Calculated properties

(Mg_Al, O_N) defect pair at the 180° domain wall parallel to (11-20) in hexagonal wurtzite AlN, the armchair inversion boundary, charge 0, defect at (0.333, 0.667, 0) and (0.333, 0.667, -0.5) of the non-polar parent's cell, one defect per 107 Å² of wall, wall moving held flat; LDA on r2SCAN+rVV10 geometries (remark: not checked against measurements); easier-direction activation barrier for a domain-wall step across the defect 1.531 eV; barrier to the wall stepping through the defect in the less favorable direction 1.813 eV; largest overall uphill energy for the domain wall to get past the defect, easier of the two directions 2.028 eV; overall DW propagation barrier across the defect site (harder direction) 2.521 eV; clean-wall barrier for an equal wall area 1.946 eV
La_Zr–V_O complex at the 180° (010) domain wall in orthorhombic Pca2_1 ZrO₂, with the tetragonal pattern reversed and the polar layers in register, which is locally Pbca, charge +1, defect at (0, 0, 0) and (0.25, -0.25, 0.25) of the non-polar parent's cell, 3-fold O site, one defect per 54 Å² of wall, wall moving with oxygen crossing the cation plane; r2SCAN on r2SCAN+rVV10 geometries (remark: not checked against measurements; the defect's form is only metastable; uncorrected for its images' field, which can attract the wall); easier-direction activation barrier for a domain-wall step across the defect 0.655 eV; barrier to the wall stepping through the defect in the less favorable direction 0.820 eV; largest overall uphill energy for the domain wall to get past the defect, easier of the two directions 0.848 eV; overall DW propagation barrier across the defect site (harder direction) 0.920 eV
polar orthorhombic Pca2₁ HfO₂ with an O vacancy at the 180° domain wall on (010), with the tetragonal pattern reversed and the polar layers in register, which is locally Pbca, charge +2, defect at (0.25, 0.75, 0.25) of the non-polar parent's cell, 3-fold O site, one defect per 106 Å² of wall, wall moving with oxygen crossing the cation plane; PBEsol on r2SCAN+rVV10 geometries (remark: not checked against measurements; uncorrected for its images' field, which can attract the wall); easier-direction activation barrier for a domain-wall step across the defect 1.382 eV; barrier to the wall stepping through the defect in the less favorable direction 1.471 eV; largest overall uphill energy for the domain wall to get past the defect, easier of the two directions 1.812 eV; overall DW propagation barrier across the defect site (harder direction) 1.813 eV
W impurity replacing Hf at the 180° DW on (010) in the polar o-phase (Pca2_1) of Hf₀.₅Zr₀.₅O₂, with the tetragonal pattern kept and the polar layers in register, cations ordered in planes that alternate along c, charge +2, defect at (0, 0, 0) of the non-polar parent's cell, one defect per 53 Å² of wall, wall moving with oxygen staying in its cation tetrahedron; PBEsol on r2SCAN+rVV10 geometries (remark: not checked against measurements; the wall slides freely from some places; uncorrected for its images' field, which can attract the wall); easier-direction activation barrier for a domain-wall step across the defect 0.353 eV; barrier to the wall stepping through the defect in the less favorable direction 0.593 eV; largest overall uphill energy for the domain wall to get past the defect, easier of the two directions 0.688 eV; overall DW propagation barrier across the defect site (harder direction) 0.688 eV
Gd_Hf–V_O complex at the 180° (010) domain wall in orthorhombic Pca2_1 HfO₂, with the tetragonal pattern reversed and the polar layers in register, which is locally Pbca, charge +1, defect at (0, 0, 0) and (0.25, -0.25, 0.25) of the non-polar parent's cell, 3-fold O site, one defect per 53 Å² of wall, wall moving with oxygen crossing the cation plane; PBEsol on r2SCAN+rVV10 geometries (remark: not checked against measurements; uncorrected for its images' field, which can attract the wall); easier-direction activation barrier for a domain-wall step across the defect 0.866 eV; barrier to the wall stepping through the defect in the less favorable direction 0.988 eV; largest overall uphill energy for the domain wall to get past the defect, easier of the two directions 0.947 eV; overall DW propagation barrier across the defect site (harder direction) 0.988 eV
N impurity replacing O at the 180° DW on (100) in the polar o-phase (Pca2_1) of HfO₂, with the tetragonal pattern reversed and the polar layers in register, charge -1, defect at (0.25, 0.25, 0.25) of the non-polar parent's cell, 4-fold O site, one defect per 51 Å² of wall, wall moving with oxygen crossing the cation plane; LDA on r2SCAN+rVV10 geometries (remark: not checked against measurements; uncorrected for its images' field, which can attract the wall); easier-direction activation barrier for a domain-wall step across the defect 0.071 eV; barrier to the wall stepping through the defect in the less favorable direction 0.211 eV; largest overall uphill energy for the domain wall to get past the defect, easier of the two directions 0.269 eV; overall DW propagation barrier across the defect site (harder direction) 0.271 eV
Ta-for-Li substitution at a (11-20)-plane 180° domain wall in the R3c phase of LiNbO₃, the Y wall, charge +4, defect at (0.25, 0.25, 0.25) of the non-polar parent's rhombohedral cell, one defect per 82 Å² of wall; r2SCAN on r2SCAN+rVV10 geometries (remark: not checked against measurements; a well on the path isn't counted; uncorrected for its images' field, which can attract the wall); easier-direction activation barrier for a domain-wall step across the defect 1.384 eV; barrier to the wall stepping through the defect in the less favorable direction 1.392 eV; largest overall uphill energy for the domain wall to get past the defect, easier of the two directions 1.440 eV; overall DW propagation barrier across the defect site (harder direction) 1.513 eV
Be replacing Al at the 180° (21-30) DW in wurtzite-phase AlN, an IDB* with a kink every 2½ cells, whose step moves those kinks, charge -1, one defect per 82 Å² of wall; HSE06 on r2SCAN+rVV10 geometries (remark: not checked against measurements; uncorrected for its images' field, which can attract the wall); easier-direction activation barrier for a domain-wall step across the defect 0.900 eV; barrier to the wall stepping through the defect in the less favorable direction 0.900 eV; largest overall uphill energy for the domain wall to get past the defect, easier of the two directions 1.165 eV; overall DW propagation barrier across the defect site (harder direction) 1.187 eV
V-for-Nb substitution at a (11-20)-plane 180° domain wall in the R3c phase of LiNbO₃, the Y wall, charge 0, defect at (0.5, 0.5, 0.5) of the non-polar parent's rhombohedral cell, one defect per 82 Å² of wall; HSE06 on r2SCAN+rVV10 geometries (remark: not checked against measurements); easier-direction activation barrier for a domain-wall step across the defect 0.377 eV; barrier to the wall stepping through the defect in the less favorable direction 0.378 eV; largest overall uphill energy for the domain wall to get past the defect, easier of the two directions 0.532 eV; overall DW propagation barrier across the defect site (harder direction) 0.534 eV; clean-wall barrier for an equal wall area 0.219 eV
O replacing N at the 180° (21-30) DW in wurtzite-phase AlN, an IDB* with a kink every 2½ cells, whose step moves those kinks, charge +1, one defect per 82 Å² of wall; r2SCAN on r2SCAN+rVV10 geometries (remark: not checked against measurements; uncorrected for its images' field, which can attract the wall); easier-direction activation barrier for a domain-wall step across the defect 0.869 eV; barrier to the wall stepping through the defect in the less favorable direction 0.871 eV; largest overall uphill energy for the domain wall to get past the defect, easier of the two directions 1.168 eV; overall DW propagation barrier across the defect site (harder direction) 1.237 eV
N impurity replacing O at the 180° DW on (010) in the polar o-phase (Pca2_1) of Hf₀.₅Zr₀.₅O₂, with the tetragonal pattern reversed and the polar layers in register, which is locally Pbca, cations ordered in planes that alternate along c, charge -1, defect at (0.25, 0.25, 0.25) of the non-polar parent's cell, 4-fold O site, one defect per 53 Å² of wall, wall moving with oxygen crossing the cation plane; r2SCAN+rVV10 (remark: not checked against measurements; uncorrected for its images' field, which can attract the wall); easier-direction activation barrier for a domain-wall step across the defect 0.758 eV; barrier to the wall stepping through the defect in the less favorable direction 0.765 eV; largest overall uphill energy for the domain wall to get past the defect, easier of the two directions 0.836 eV; overall DW propagation barrier across the defect site (harder direction) 0.844 eV
manganese substituting for titanium at the 180-degree domain wall on (100) in tetragonal BaTiO₃, with a and b clamped to SrTiO3, charge 0, defect at (0.5, 0.5, 0.5) of the non-polar parent's cell, one defect per 65 Å² of wall, wall moving held flat; PBEsol on r2SCAN+rVV10 geometries (remark: not checked against measurements); easier-direction activation barrier for a domain-wall step across the defect 0.325 eV; barrier to the wall stepping through the defect in the less favorable direction 0.325 eV; largest overall uphill energy for the domain wall to get past the defect, easier of the two directions 0.325 eV; overall DW propagation barrier across the defect site (harder direction) 0.325 eV; clean-wall barrier for an equal wall area 0.307 eV
wurtzite AlN, 180° DW, (21-30) wall plane, V_N at the wall, an IDB* with a kink every 2½ cells, whose step moves those kinks, charge +3, one defect per 82 Å² of wall; LDA on r2SCAN+rVV10 geometries (remark: not checked against measurements; one structure has almost no gap; uncorrected for its images' field, which can attract the wall); easier-direction activation barrier for a domain-wall step across the defect 0.497 eV; barrier to the wall stepping through the defect in the less favorable direction 0.504 eV; largest overall uphill energy for the domain wall to get past the defect, easier of the two directions 1.497 eV; overall DW propagation barrier across the defect site (harder direction) 1.955 eV
La in place of Hf at the 180° domain wall on (110) in polar orthorhombic (Pca21) Hf0.5Zr0.5O2, with the tetragonal pattern reversed and the polar layers in register, cations ordered in planes that alternate along c, charge -1, defect at (0.5, 0.5, 0) of the non-polar parent's cell, one defect per 74 Å² of wall, wall moving with oxygen crossing the cation plane; LDA on r2SCAN+rVV10 geometries (remark: not checked against measurements; depends on the cell's width; uncorrected for its images' field, which can attract the wall); easier-direction activation barrier for a domain-wall step across the defect 0.141 eV; barrier to the wall stepping through the defect in the less favorable direction 0.634 eV; largest overall uphill energy for the domain wall to get past the defect, easier of the two directions 0.617 eV; overall DW propagation barrier across the defect site (harder direction) 0.702 eV
La replacing Al at the 180° (11-20) DW in wurtzite-phase AlN, the armchair inversion boundary, charge 0, one defect per 107 Å² of wall, wall moving held flat; r2SCAN+rVV10 (remark: not checked against measurements); easier-direction activation barrier for a domain-wall step across the defect 1.856 eV; barrier to the wall stepping through the defect in the less favorable direction 1.856 eV; largest overall uphill energy for the domain wall to get past the defect, easier of the two directions 2.259 eV; overall DW propagation barrier across the defect site (harder direction) 2.259 eV; clean-wall barrier for an equal wall area 2.042 eV
Hf-on-Zr substitutional defect at a head-to-tail 90° domain wall parallel to (011) in polar o-phase (Pca21) Hf₀.₅Zr₀.₅O₂, a twin that exchanges b and c, by the operation (a,c,b), cations ordered in planes that alternate along a, charge 0, defect at (0.5, 0.5, 0) of the non-polar parent's cell, one defect per 75 Å² of wall, wall moving with oxygen staying in its cation tetrahedron; r2SCAN+rVV10 (remark: not checked against measurements); easier-direction activation barrier for a domain-wall step across the defect 0.042 eV; barrier to the wall stepping through the defect in the less favorable direction 0.088 eV; largest overall uphill energy for the domain wall to get past the defect, easier of the two directions 0.102 eV; overall DW propagation barrier across the defect site (harder direction) 0.104 eV; clean-wall barrier for an equal wall area 0.067 eV
Al_Zr–V_O complex at the 180° (010) domain wall in orthorhombic Pca2_1 ZrO₂, with the tetragonal pattern reversed and the polar layers in register, which is locally Pbca, charge +1, defect at (0, 0, 0) and (0.25, -0.25, 0.25) of the non-polar parent's cell, 3-fold O site, one defect per 54 Å² of wall, wall moving with oxygen crossing the cation plane; LDA on r2SCAN+rVV10 geometries (remark: not checked against measurements; a lower path may be missing; uncorrected for its images' field, which can attract the wall); easier-direction activation barrier for a domain-wall step across the defect 0.755 eV; barrier to the wall stepping through the defect in the less favorable direction 0.889 eV; largest overall uphill energy for the domain wall to get past the defect, easier of the two directions 0.931 eV; overall DW propagation barrier across the defect site (harder direction) 0.932 eV
Ca replacing Ga at the 180° (21-30) DW in wurtzite-phase GaN, an IDB* with a kink every 2½ cells, whose step moves those kinks, charge -1, one defect per 87 Å² of wall; r2SCAN on r2SCAN+rVV10 geometries (remark: not checked against measurements; uncorrected for its images' field, which can attract the wall); easier-direction activation barrier for a domain-wall step across the defect 0.887 eV; barrier to the wall stepping through the defect in the less favorable direction 0.902 eV; largest overall uphill energy for the domain wall to get past the defect, easier of the two directions 1.384 eV; overall DW propagation barrier across the defect site (harder direction) 1.452 eV
Sr impurity replacing Zr at the 180° DW on (010) in the polar o-phase (Pca2_1) of ZrO₂, with the tetragonal pattern reversed and the polar layers in register, which is locally Pbca, charge -2, defect at (0, 0, 0) of the non-polar parent's cell, one defect per 54 Å² of wall, wall moving with oxygen crossing the cation plane; LDA on r2SCAN+rVV10 geometries (remark: not checked against measurements; uncorrected for its images' field, which can attract the wall); easier-direction activation barrier for a domain-wall step across the defect 0.638 eV; barrier to the wall stepping through the defect in the less favorable direction 0.723 eV; largest overall uphill energy for the domain wall to get past the defect, easier of the two directions 0.795 eV; overall DW propagation barrier across the defect site (harder direction) 0.888 eV
Zr impurity replacing Hf at the 180° DW on (100) in the polar o-phase (Pca2_1) of HfO₂, with the tetragonal pattern kept and the polar layers in register, charge 0, defect at (0.5, 0, 0.5) of the non-polar parent's cell, one defect per 51 Å² of wall, wall moving with oxygen staying in its cation tetrahedron; LDA on r2SCAN+rVV10 geometries (remark: not checked against measurements; the fixed cell favours places midway through a step; depends on the cell's width); easier-direction activation barrier for a domain-wall step across the defect 0.301 eV; barrier to the wall stepping through the defect in the less favorable direction 0.301 eV; largest overall uphill energy for the domain wall to get past the defect, easier of the two directions 0.319 eV; overall DW propagation barrier across the defect site (harder direction) 0.319 eV
Y in place of Al at the 180° domain wall on (21-30) in wurtzite AlN, an IDB* with a kink every 2½ cells, whose step moves those kinks, at -2% biaxial strain across the polar axis, charge 0, one defect per 81 Å² of wall; LDA on r2SCAN+rVV10 geometries (remark: not checked against measurements); easier-direction activation barrier for a domain-wall step across the defect 0.956 eV; barrier to the wall stepping through the defect in the less favorable direction 1.001 eV; largest overall uphill energy for the domain wall to get past the defect, easier of the two directions 1.397 eV; overall DW propagation barrier across the defect site (harder direction) 1.430 eV; clean-wall barrier for an equal wall area 1.209 eV
F impurity replacing O at the 180° DW on (100) in the polar o-phase (Pca2_1) of Hf₀.₅Zr₀.₅O₂, with the tetragonal pattern reversed and the polar layers in register, cations ordered in planes that alternate along c, charge +1, defect at (0.25, 0.75, 0.25) of the non-polar parent's cell, 3-fold O site, one defect per 51 Å² of wall, wall moving with oxygen crossing the cation plane; LDA on r2SCAN+rVV10 geometries (remark: not checked against measurements; uncorrected for its images' field, which can attract the wall); easier-direction activation barrier for a domain-wall step across the defect 0.010 eV; barrier to the wall stepping through the defect in the less favorable direction 0.297 eV; largest overall uphill energy for the domain wall to get past the defect, easier of the two directions 0.411 eV; overall DW propagation barrier across the defect site (harder direction) 0.427 eV
a proton bound to N at the 180° domain wall on (10-10) in wurtzite GaN, the zigzag inversion boundary IDB*, charge +1, one defect per 99 Å² of wall, wall moving held flat; PBEsol on r2SCAN+rVV10 geometries (remark: not checked against measurements; uncorrected for its images' field, which can attract the wall); easier-direction activation barrier for a domain-wall step across the defect 2.575 eV; barrier to the wall stepping through the defect in the less favorable direction 3.240 eV; largest overall uphill energy for the domain wall to get past the defect, easier of the two directions 3.910 eV; overall DW propagation barrier across the defect site (harder direction) 3.974 eV
Nd replacing Al at the 180° (11-20) DW in wurtzite-phase AlN, the armchair inversion boundary, charge 0, one defect per 107 Å² of wall, wall moving held flat; PBEsol on r2SCAN+rVV10 geometries (remark: not checked against measurements); easier-direction activation barrier for a domain-wall step across the defect 1.695 eV; barrier to the wall stepping through the defect in the less favorable direction 1.695 eV; largest overall uphill energy for the domain wall to get past the defect, easier of the two directions 2.026 eV; overall DW propagation barrier across the defect site (harder direction) 2.026 eV; clean-wall barrier for an equal wall area 1.873 eV